DFT results

Crystal & Space group & Case & Method & Remark & γ$_{surf}$ [J/m2] \\
\hline
Co$_2$TaGa(111) surface & Fm-3m & - & DFT (r2SCAN) & - & 2.83 \\
Tb$_2$W$_2$C$_3$(001) surface & C2/m & - & DFT (r2SCAN) & - & 2.03 \\
Fe$_6$Al$_2$B(11-21) surface & P-62m & - & DFT (r2SCAN) & - & 2.28 \\
AlAsO$_3$ (aluminum arsenite) & Pnma & (101) surface & DFT (r2SCAN) & - & 0.30 \\
FeCo$_5$Ga$_2$(001) surface & I4/mmm & - & DFT (r2SCAN) & - & 2.09 \\
TiPdSi(210) surface & Pnma & - & DFT (r2SCAN) & - & 1.85 \\
liberite (lithium beryllium silicate) & - & (011) surface & r2SCAN+rVV10 & may be polar & 1.20 \\
TiV$_5$(001) surface & C2/m & - & DFT (PBEsol) & - & 2.57 \\
cubic perovskite SrVO$_3$(211) surface & - & - & DFT (r2SCAN) & - & 1.02 \\
NaBaPS$_4$(012) surface & P2$_1$/m & - & r2SCAN+rVV10 & - & 0.30 \\
CdSnSb2 & I-42d & (001) surface & DFT (r2SCAN) & - & 0.52 \\
Mo$_6$ZnSi(201) surface & Pm-3 & - & DFT (r2SCAN) & - & 2.92 \\